DFT results

DD-PBE0 on HSE06 geometries predicts that a defect pair of a S-for-O substitution and a Mg-for-Si substitution (SO–MgSi) in alpha-quartz silicon dioxide (charge -1, spin 1/2, about C1 symmetry, nucleus: S with 1 Si at 2.08 Å and 1 Mg at 2.53 Å, part of the defect and with the most spin) has a Voronoi spin population of the atom of 0.819 electrons.

rev-vdW-DF2 gives adsorbed Rh(cyclo[CH2CHCHCHCHCH])(EtCp) on the Rh(100) slab (remark: this method missed its lab check; an adsorbate's ring lies on the surface, and has nearly left its metal; some starts fell apart, so it may be short-lived) a formation energy w.r.t. Rh(s) + CH4(g) + H2(g) of 8.89 eV.

r²SCAN+rVV10 gives a surface Hf atom (bonded to 6 O; 0.9 Å below the adsorbate-free surface's top heavy atom) beside reacted AlMe2(OiPr) (split into C4H10AlO (on Hf and O) and CH3 (on Hf)) on clean (001)-oriented monoclinic HfO2 surface (adsorbed at a surface density of 0.95 × 10¹⁴ per cm²) (remark: the surface is metastable, as it has a lower form; other products may be lower) a distance from Hf to its nearest bonded O neighbour of 1.98 angstrom and a maximum bond distance r_max(Hf–O) of 2.26 angstrom.

r²SCAN+rVV10//rev-vdW-DF2 gives Ru(PF3)5(a) → Ru(PF3)4(a) + PF3(a) on iodine-precovered ruthenium (0001) at 2.5 I nm⁻² (supercell area of 1.59 nm²) (remark: the same calculation in rev-vdW-DF2 missed its lab check on clean surfaces' barriers; an adsorbed state may be short-lived; the layer rearranges into a lower form than its reference; the layer has a lower arrangement that the search missed; the search may have missed a lower arrangement of the layer; the saddle is mainly another motion than the bond's breaking; further bonds break past the saddle) a reverse barrier height, Eb,rev, from products at infinite separation on the surface of 3.84 eV.

RPBE//rev-vdW-DF2 gives NH3 adsorbed on Mo(321) precovered with 3.6 N(CH3)2 per nm² (1.11 nm² cell) (remark: the same calculation in rev-vdW-DF2 missed its lab check on clean surfaces) an adsorption energy ΔE_ads (exothermic negative) of 0.01 eV and a change in adsorbate binding energy from the clean surface (positive = weakened, negative = strengthened) of 0.78 eV.

DFT-r2SCAN gives an O atom (bonded to 2 Ga and 1 Zn; to 3 Ga and 1 Zn without the defect; 3.97 Å from the defect) at an O vacancy (charge 0; the missing O was bonded to 3 Ga; nearest metals Ga at 1.5 Å, Ga at 1.7 Å, Ga at 2.4 Å, Ga at 3.1 Å and Ga at 3.4 Å) in amorphous Ga-Zn oxide (Ga:Zn = 5:1) (remark: not checked against measurements; a learned potential made the glass; with the core hole its sign may differ) an initial-state O 1s core-level binding energy shift relative to the O average in the defect-free film of 0.07 eV and an initial-state O 1s core-level binding energy shift relative to the same atom in the defect-free structure of 0.23 eV.

HSE06 on r²SCAN geometries predicts that an O atom (bonded to 4 In; 3.81 Å from the defect) at two interstitial H from a split H2 (charge 0; as one H on metal and a hydroxyl; the metals nearest to either H are In at 1.9 Å, In at 2.0 Å, In at 2.5 Å, In at 2.6 Å and In at 2.7 Å) in amorphous In-Ga-Zn oxide (In:Ga:Zn = 10:1:1) (remark: such values missed their lab check; a learned potential made the glass) has an oxygen-17 quadrupolar coupling C_Q of 3.36 MHz.

rev-vdW-DF2 predicts that bond cleavage in (CH3)3CNH2* to yield CH3C(CH2)(CH3)NH2* and H* on Ir(111) with an acetylacetonate adlayer of 3.1 ligands nm⁻² (1.61 nm² cell, acac: acetylacetonate) (remark: this method missed its lab check on clean surfaces' barriers; the layer rearranges into a higher form than its reference, and a lower one may exist; the layer has a lower arrangement that the search missed; the search may have missed a lower arrangement of the layer) has an activation energy (Ea) relative to the adsorbed reactant state of 0.66 eV.

DFT (LDA) gives ZB GaN containing 16.7% strontium and 16.7% silicon (cation basis) (fully relaxed Ga32Sr8Si8N48 supercell, one special quasi-random structure) (remark: not checked against measurements) an a of 4.562 angstrom.

DFT-PBEsol gives a defect pair of a C-for-S substitution and a C-for-S substitution (CS–CS) in 2H-tungsten disulphide (2H polytype, at the measured lattice, charge -1, D3h symmetry, local vibrational mode: the highest of 5, shared by the defect's C and C, 2-fold degenerate) an ω_harm of 710 1/cm.

transition-state theory on HSE06-D3(BJ)//r²SCAN+rVV10 predicts that the etch step (*Ge)(*GeH)2Ge(OH) + H2O(g) → (*Ge)(*GeH)Ge(OH)2 + *GeH2 (H2O breaking the Ge-Ge chain bond) on Ge(110) with a monolayer of H (one on each outermost Ge atom) (cell area 1.36 nm²) (remark: r2SCAN+rVV10 missed its lab check on barriers) has a common logarithm of the rate in s⁻¹ per empty site for crossing the barrier from the gas at 1 Torr and 25 °C of -28.8, a common logarithm of the rate in s⁻¹ per empty site for crossing the barrier from the gas at 1 Torr and 250 °C of -15.7, a common logarithm of the rate in s⁻¹ per empty site for crossing the barrier from the gas at 1 Torr and 600 °C of -8.6, a log base 10 of the per-second reaction rate constant of the adsorbed species at 25 °C of -24.6, a log base 10 of the per-second reaction rate constant of the adsorbed species at 250 °C of -9.5 and a log base 10 of the per-second reaction rate constant of the adsorbed species at 600 °C of -1.5.

DFT-r2SCAN gives an additional germanium atom in the amorphous Ru50Ti50 matrix (optimized from starting points in the largest free-volume pockets, avg. over sites) (remark: a learned potential made the glass) a net Bader charge on Ge at the saddle point of the lowest-barrier jump of -0.81 e, an atomic volume of Ge from Bader analysis, saddle point of the easiest hop of 17.6 Å^3, a local magnetic moment of Ge at the transition state of the lowest-barrier jump of 0 Bohr magnetons and a closest-atom distance from Ge at the transition state of the lowest-barrier diffusion hop of 2.37 angstrom.

rev-vdW-DF2 predicts that the reaction Zr(CH3CH(CH2)CH3)F3* → ZrF3* + CH3CH(CH2)CH3* on Al-terminated D023-ZrAl3(110) has a transition-state Zr–C bond length for the bond being broken of 2.73 angstrom, an imaginary frequency of the transition state (magnitude, rigid slab) of 35 1/cm, a net adsorbate charge at the transition state from Bader analysis of -1.33 e and a ΔZPE‡ (forward) of -0.01 eV.

RPBE//rev-vdW-DF2 predicts that decomposition of Si2Cl6* to SiCl2SiCl3* + Cl* on Ni/Si-terminated NiSi(111) preloaded with 1.9 (Cp)/nm² (supercell area of 1.54 nm²) has an ETS relative to the gas-phase reactant of 1.51 eV.

HISS predicts that a defect pair of H at an interstitial site and a C self-interstitial (H_i–C_i) in 4H-silicon carbide in P63mc, no. 186 (total magnetization (μB): 1 for q = 0, 0 for q = -1, metastable minimum for q = -1) (remark: such barriers missed their lab check, and real ones can be far lower) has a classical e⁻ capture barrier (CCD curve crossing, q_initial = 0) of 0.02 eV and a ΔEb for e⁻ capture (Marcus), initial charge state 0 of 0.02 eV.

DFT-HSE06 gives a defect pair of a Zr-for-Al substitution and a B-for-Al substitution (ZrAl–BAl) in aluminum nitride (charge -1, spin 1, about Cs symmetry, nucleus: Al with 4 N at 1.87 to 1.90 Å, 5.39 Å from the atom with the most spin, mean of 2 alike) (remark: sensitive to the k-mesh; the isotropic part lacks core polarization) a principal ²⁷Al hyperfine coupling of smallest magnitude of 8.31 MHz, an intermediate-magnitude principal value of the ²⁷Al hyperfine tensor of 8.57 MHz and an aluminum-27 A-tensor principal value with the largest magnitude of 10.3 MHz.